Computed values

Calculations on Be on In's site next to Mg on In's site in zinc-blende InP (space group F-43m) (charge 0, Cs symmetry) with HSE06 at r²SCAN's lattice (remark: the defect has a further local mode, which wasn't calculated; further local modes may be missing) yield a mean bond length d_Be–P from the defect Be to its 4 nearest P atoms (64-atom host supercell, 1×1×1 k-mesh) of 2.205 Å and a mean bond length d_Mg–P from the defect Mg to its 3 nearest P atoms (64-atom host supercell, 1×1×1 k-mesh) of 2.480 Å.